clean TiN(100), surface N atom (bonded to 5 Ti, and to C of the adsorbate; level with the adsorbate-free surface's top heavy atom) beside intact adsorbed CH2, adsorbed at a surface density of 0.86 × 10¹⁴ per cm² by PBEsol ΔSCF on r²SCAN+rVV10 geometries (remark: its lab check passed, but had no case like this) => binding energy of the N 1s photoemission line (zero at the Fermi level, calibrated using one measured line) 398.12 eV, N 1s core-level shift with respect to the substrate line 0.69 eV
amorphous SiO2 surface with F at an areal density of 4.1 atoms/nm², N atom (in C8H24MoN4; bonded to 2 C and Mo, and to Si of the surface) of reacted Mo(NMe2)4 (inserted into a surface Si-O bond), adsorbed at a surface density of 0.69 × 10¹⁴ per cm² by r²SCAN ΔSCF on r²SCAN+rVV10 geometries (remark: its lab check passed, but had no case like this; one small patch, and a learned potential made the glass; the surface is metastable, as it has a lower form; other products may be lower) => E_B(N 1s) (adsorbate-free surface E_vac = 0, calibrated to one experimental line) 405.03 eV
bare Ge(100) in the p(2×2) buckled-dimer reconstruction, N atom (in C4H13N2Si; bonded to 2 C and Si, and to Ge of the surface) of the adsorbed product of the step SiH(NMe2)3 → SiH(NMe2)2* + NMe2*, adsorbed at a surface density of 0.78 × 10¹⁴ per cm² by HSE06 ΔSCF on r²SCAN+rVV10 geometries (remark: its lab check passed, but had no case like this; the product may have lower forms) => E_B(N 1s) (adsorbate-free surface E_vac = 0, calibrated to one experimental line) 404.42 eV
(0001)-oriented β-Si3N4 with surface concentrations of 6.0 × 10¹⁴ NH2/cm² and 6.0 × 10¹⁴ NH/cm², surface N atom (bonded to H and Si, and to Si of the adsorbate; accepting an H bond from N, donating an H bond to N; level with the adsorbate-free surface's top heavy atom) beside the adsorbed product of the step N-SiH(NMe2)2* + H → N-SiH(NMe2)* + HNMe2 (earlier: SiH(NMe2)3 binds at N-H and loses NMe2 as HNMe2), adsorbed at a surface density of 0.67 × 10¹⁴ per cm² by HSE06 ΔSCF on r²SCAN+rVV10 geometries (remark: its lab check passed, but had no case like this; the product may have lower forms) => E_B(N 1s) (adsorbate-free surface E_vac = 0, calibrated to one experimental line) 401.34 eV, N 1s core-level shift with respect to the substrate line 0.90 eV
amorphous HfO2 surface with F at an areal density of 6.7 atoms/nm², N atom (bonded to 2 C and Hf; one of 2 alike) of intact adsorbed Hf(NMe2)4, adsorbed at a surface density of 0.84 × 10¹⁴ per cm² by r²SCAN ΔSCF on r²SCAN+rVV10 geometries (remark: its lab check passed, but had no case like this; one small patch, and a learned potential made the glass; the surface is metastable, as it has a lower form) => E_B(N 1s) (adsorbate-free surface E_vac = 0, calibrated to one experimental line) 403.75 eV
bare Cu(111), N atom (bonded to 2 C and Ge, and to Cu of the surface) of intact adsorbed Ge(NMe2)4, coverage 1.14 per nm² by PBEsol ΔSCF on r²SCAN+rVV10 geometries (remark: its lab check passed, but had no case like this; the hole is probably overscreened in this small cell) => binding energy of the N 1s photoemission line (zero at the Fermi level, calibrated using one measured line) 399.43 eV